{"formula": "ZrWMo14", "sg": "Cmmm", "xc": "r2SCAN meta-GGA", "Bader partial charge averaged over Zr sites [e]": 1.22, "Bader partial charge averaged over W sites [e]": -0.30, "Bader partial charge averaged over Mo sites [e]": -0.07}
{"formula": "Na2AlF5", "sg": "Cmcm", "xc": "r2SCAN meta-GGA", "Bader partial charge averaged over Na sites [e]": 0.91, "Bader partial charge averaged over Al sites [e]": 2.64, "Bader partial charge averaged over F sites [e]": -0.89}
{"formula": "Sc4Rh3Ge", "sg": "Pmmm, No. 47", "xc": "r2SCAN meta-GGA", "Bader partial charge averaged over Sc sites [e]": 1.56, "Bader partial charge averaged over Rh sites [e]": -1.62, "Bader partial charge averaged over Ge sites [e]": -1.35}
{"formula": "Rb2NaTiOF5", "sg": "I4mm", "xc": "r2SCAN meta-GGA", "Bader partial charge averaged over Rb sites [e]": 0.90, "Bader partial charge averaged over Na sites [e]": 0.90, "Bader partial charge averaged over Ti sites [e]": 2.39, "Bader partial charge averaged over O sites [e]": -1.10, "Bader partial charge averaged over F sites [e]": -0.80}
{"formula": "Ti2MoNi9", "sg": "P4/mmm, No. 123", "xc": "r2SCAN meta-GGA", "Bader partial charge averaged over Ti sites [e]": 1.46, "Bader partial charge averaged over Mo sites [e]": 0.69, "Bader partial charge averaged over Ni sites [e]": -0.40}
{"formula": "LaAu4Al4", "sg": "P4_2/nmc, No. 137", "xc": "r2SCAN meta-GGA", "Bader partial charge averaged over La sites [e]": 1.64, "Bader partial charge averaged over Au sites [e]": -2.11, "Bader partial charge averaged over Al sites [e]": 1.70}
{"formula": "HfIrGa", "sg": "Pnma, No. 62", "xc": "r2SCAN meta-GGA", "Bader partial charge averaged over Hf sites [e]": 1.76, "Bader partial charge averaged over Ir sites [e]": -1.99, "Bader partial charge averaged over Ga sites [e]": 0.23}
{"formula": "Sc8Zr4In", "sg": "C2/m, No. 12", "xc": "r2SCAN meta-GGA", "Bader partial charge averaged over Sc sites [e]": 0.90, "Bader partial charge averaged over Zr sites [e]": -1.37, "Bader partial charge averaged over In sites [e]": -1.66}
{"formula": "BaZr(PO4)2", "sg": "P-3m1, No. 164", "xc": "r2SCAN meta-GGA", "Bader partial charge averaged over Ba sites [e]": 1.72, "Bader partial charge averaged over Zr sites [e]": 2.81, "Bader partial charge averaged over P sites [e]": 3.90, "Bader partial charge averaged over O sites [e]": -1.54}
{"formula": "La3Au9Ga2", "sg": "Immm, No. 71", "xc": "r2SCAN meta-GGA", "Bader partial charge averaged over La sites [e]": 1.71, "Bader partial charge averaged over Au sites [e]": -0.66, "Bader partial charge averaged over Ga sites [e]": 0.39}
{"formula": "ZrAsP", "sg": "P4/nmm, No. 129", "xc": "r2SCAN meta-GGA", "Bader partial charge averaged over Zr sites [e]": 1.73, "Bader partial charge averaged over As sites [e]": -1.06, "Bader partial charge averaged over P sites [e]": -0.67}
{"formula": "BaTiPt", "sg": "P4/nmm, No. 129", "xc": "r2SCAN meta-GGA", "Bader partial charge averaged over Ba sites [e]": 1.05, "Bader partial charge averaged over Ti sites [e]": 1.33, "Bader partial charge averaged over Pt sites [e]": -2.38}
{"formula": "CaPd3B", "sg": "Cmcm, No. 63", "xc": "r2SCAN meta-GGA", "Bader partial charge averaged over Ca sites [e]": 1.41, "Bader partial charge averaged over Pd sites [e]": -0.46, "Bader partial charge averaged over B sites [e]": -0.01}
{"formula": "Ti5Ta4Nb2", "sg": "P-1, No. 2", "xc": "r2SCAN meta-GGA", "Bader partial charge averaged over Ti sites [e]": 0.57, "Bader partial charge averaged over Ta sites [e]": -0.51, "Bader partial charge averaged over Nb sites [e]": -0.42}
{"formula": "La2Ni3Ga2", "sg": "Cmcm, No. 63", "xc": "r2SCAN meta-GGA", "Bader partial charge averaged over La sites [e]": 1.34, "Bader partial charge averaged over Ni sites [e]": -0.77, "Bader partial charge averaged over Ga sites [e]": -0.18}
{"formula": "Ni2P", "sg": "Pnma, No. 62", "xc": "r2SCAN meta-GGA", "Bader partial charge averaged over Ni sites [e]": 0.22, "Bader partial charge averaged over P sites [e]": -0.44}
{"formula": "Sc4Sb2N", "sg": "I4/mmm", "xc": "r2SCAN meta-GGA", "Bader partial charge averaged over Sc sites [e]": 1.49, "Bader partial charge averaged over Sb sites [e]": -1.98, "Bader partial charge averaged over N sites [e]": -2.00}
{"formula": "Ti4WZn3", "sg": "P4/mmm, No. 123", "xc": "r2SCAN meta-GGA", "Bader partial charge averaged over Ti sites [e]": 1.14, "Bader partial charge averaged over W sites [e]": -1.40, "Bader partial charge averaged over Zn sites [e]": -1.05}
{"formula": "C7H17CoF3N5O6S", "sg": "P2_1, No. 4", "xc": "r2SCAN+rVV10", "Bader partial charge averaged over F sites [e]": -0.68}
{"formula": "La2CuAl3", "sg": "P6_3/mmc, No. 194", "xc": "r2SCAN meta-GGA", "Bader partial charge averaged over La sites [e]": 1.02, "Bader partial charge averaged over Cu sites [e]": -1.03, "Bader partial charge averaged over Al sites [e]": -0.34}
{"formula": "Ca2Rh5ZnP2", "sg": "P4/mbm, No. 127", "xc": "r2SCAN meta-GGA", "Bader partial charge averaged over Ca sites [e]": 1.34, "Bader partial charge averaged over Rh sites [e]": -0.48, "Bader partial charge averaged over Zn sites [e]": 0.20, "Bader partial charge averaged over P sites [e]": -0.24}
{"formula": "Y3CmS6", "sg": "P21/m", "xc": "r2SCAN meta-GGA", "Bader partial charge averaged over Y sites [e]": 2.04, "average Bader charge of Cm [e]": 1.89, "Bader partial charge averaged over S sites [e]": -1.34}
{"formula": "Nb2Co3Pt2", "sg": "C2/m, No. 12", "xc": "r2SCAN meta-GGA", "Bader partial charge averaged over Nb sites [e]": 1.35, "Bader partial charge averaged over Co sites [e]": -0.20, "Bader partial charge averaged over Pt sites [e]": -1.05}
{"formula": "C2H8N2O7V2Zn2", "sg": "P2_1, No. 4", "xc": "r2SCAN+U+rVV10", "Bader partial charge averaged over N sites [e]": -1.17, "Bader partial charge averaged over H sites [e]": 0.24, "Bader partial charge averaged over Zn sites [e]": 1.36, "Bader partial charge averaged over V sites [e]": 2.28, "Bader partial charge averaged over C sites [e]": 0.33, "Bader partial charge averaged over O sites [e]": -1.08}